Computed values

compound; system; functional; remark; result
amorphous phase of InGaZnO4 (270 K/ps quench); "O atom (neighbours Ga at 1.89 Å (which has 4 O), Ga at 1.97 Å (4 O), In at 2.16 Å (4 O); 2.27 Å from the defect) at an O vacancy (charge +2; the missing O was bonded to 2 In and 1 Ga; nearest metals Ga at 2.1 Å, In at 2.4 Å, In at 2.8 Å, Ga at 3.5 Å and In at 3.8 Å)"; DFT-r2SCAN; "such values missed their lab check; a learned potential made the glass; includes a lasting rearrangement of the glass"; "quadrupole coupling C_Q of ¹⁷O 3.52 MHz; field-gradient asymmetry η 0.55"
amorphous InGaZnO_x (In/Ga/Zn molar ratio 2/2/1); "O atom (bonded to 1 In, 1 Ga and 1 Zn; 3.74 Å from the defect) at interstitial H (charge -1; as H on metal; nearest metals Zn at 1.7 Å, Ga at 1.7 Å, Ga at 3.1 Å, Ga at 3.4 Å and Zn at 3.5 Å)"; DFT-r2SCAN; "such values missed their lab check; a learned potential made the glass; usually not the lowest form at this charge"; "quadrupole coupling C_Q of ¹⁷O 6.01 MHz; field-gradient asymmetry η 0.66"
amorphous InGaZnO_x (In/Ga/Zn molar ratio 1/1/2); "O atom (bonded to 3 In and 1 Ga; 2.96 Å from the defect) at an O vacancy holding one H (charge +1; as H on metal; the missing O was bonded to 3 In and 1 Zn; nearest metals Zn at 1.9 Å, In at 2.2 Å, In at 2.3 Å, In at 2.7 Å and Zn at 3.6 Å)"; HSE06 on r2SCAN geometries; "such values missed their lab check; a learned potential made the glass; includes a lasting rearrangement of the glass"; quadrupole coupling C_Q of ¹⁷O 2.09 MHz
a-InGaO (In:Ga = 2:1); "O atom (bonded to 2 In and 1 Ga; 3.73 Å from the defect) at interstitial H (charge -1; as a hydroxyl; nearest metals Ga at 2.4 Å, In at 2.4 Å, Ga at 2.4 Å, In at 2.7 Å and Ga at 2.7 Å)"; LAK on r2SCAN geometries; "such values missed their lab check; a learned potential made the glass; the structure isn't a minimum in HSE06; metals trap two of the electrons, and in HSE06 such forms are almost never as stable as charge +1"; quadrupole coupling C_Q of ¹⁷O 5.29 MHz
amorphous In-Ga-Zn oxide (In:Ga:Zn = 4:1:1); "O atom (neighbours Ga at 1.90 Å (which has 4 O), In at 2.15 Å (5 O), In at 2.26 Å (5 O), In at 2.30 Å (6 O); 3.95 Å from the defect) at an O vacancy holding one H (charge +1; as H on metal; the missing O was bonded to 2 In, 1 Ga and 1 Zn; nearest metals In at 2.1 Å, Ga at 2.1 Å, In at 2.2 Å, Zn at 2.4 Å and Zn at 3.4 Å)"; LAK on r2SCAN geometries; "such values missed their lab check; a learned potential made the glass"; "quadrupole coupling C_Q of ¹⁷O -2.67 MHz; field-gradient asymmetry η 0.82"
amorphous In-Ga oxide (In:Ga = 3:1); O atom (bonded to 2 In and 1 Ga at 1.86 to 2.15 Å), defect-free, quenched sample 4; LAK on r2SCAN geometries; "such values missed their lab check; a learned potential made the glass"; quadrupole coupling C_Q of ¹⁷O 4.76 MHz
amorphous In-Ga-Zn oxide (In:Ga:Zn = 5:1:3); O atom (bonded to 3 In and 1 Zn at 2.02 to 2.40 Å), defect-free, quenched sample 1; DFT-r2SCAN; "such values missed their lab check; a learned potential made the glass"; "quadrupole coupling C_Q of ¹⁷O 3.24 MHz; field-gradient asymmetry η 0.31"
amorphous InGaZnO_x (In/Ga/Zn molar ratio 1/3/2); "O atom (bonded to 2 Ga and 1 Zn; 2.96 Å from the defect) at interstitial H (charge +1; as a hydroxyl; nearest metals Ga at 2.5 Å, Ga at 2.6 Å, In at 2.9 Å, In at 3.3 Å and Zn at 3.5 Å)"; DFT-r2SCAN; "such values missed their lab check; a learned potential made the glass; the sign means little, as η is near 1"; "quadrupole coupling C_Q of ¹⁷O 4.90 MHz; field-gradient asymmetry η 0.92"
amorphous InGaZnO_x (In/Ga/Zn molar ratio 5/1/6); "O atom (bonded to 2 In and 2 Zn; 2.94 Å from the defect) at an O vacancy (charge +2; the missing O was bonded to 3 In; nearest metals In at 2.3 Å, In at 2.5 Å, In at 3.0 Å, In at 3.2 Å and In at 3.3 Å)"; DFT-r2SCAN; "such values missed their lab check; a learned potential made the glass; includes a lasting rearrangement of the glass"; "quadrupole coupling C_Q of ¹⁷O -1.90 MHz; field-gradient asymmetry η 0.62"
amorphous In-Ga-Zn oxide (In:Ga:Zn = 2:3:1); "O atom (of a hydroxyl; neighbours Zn at 1.96 Å (which has 4 O), In at 2.20 Å (4 O), In at 2.23 Å (6 O); H at 0.992 Å; 0.99 Å from the defect) at interstitial H (charge -1; as a hydroxyl; nearest metals Zn at 2.5 Å, Ga at 2.6 Å, In at 2.8 Å, In at 2.9 Å and In at 3.0 Å)"; LAK on r2SCAN geometries; "such values missed their lab check; a learned potential made the glass; metals trap two of the electrons, and in HSE06 such forms are almost never as stable as charge +1; includes a lasting rearrangement of the glass"; "quadrupole coupling C_Q of ¹⁷O -4.97 MHz; field-gradient asymmetry η 0.11"
amorphous InGaZnO_x (In/Ga/Zn molar ratio 1/3/6); "O atom (bonded to 1 Ga and 2 Zn; 2.56 Å from the defect) at interstitial H (charge +1; as a hydroxyl; nearest metals Ga at 2.4 Å, Zn at 2.4 Å, Zn at 2.6 Å, Ga at 3.2 Å and Zn at 3.4 Å)"; DFT-r2SCAN; "such values missed their lab check; a learned potential made the glass"; "quadrupole coupling C_Q of ¹⁷O 5.41 MHz; field-gradient asymmetry η 0.78"
amorphous InGaZnO_x (In/Ga/Zn molar ratio 4/2/3); "O atom (bonded to 2 In and 1 Zn; 2.84 Å from the defect) at an O vacancy (charge 0; the missing O was bonded to 2 In and 2 Zn; nearest metals In at 1.7 Å, In at 2.2 Å, Zn at 2.2 Å, Zn at 2.6 Å and In at 3.4 Å)"; HSE06 on r2SCAN geometries; "such values missed their lab check; a learned potential made the glass"; quadrupole coupling C_Q of ¹⁷O 6.35 MHz